Calculated properties

Formula	Case	Theory	Remark	d_NN of Cu [angstrom]
interstitial Cu in organosilicate glass (SiCOH) with a methyl-to-Si ratio of 1	charge state q = +2, lowest-energy site per supercell, averaged over supercells	r²SCAN	this method missed its lab check; the glass is a bond-switching model	1.94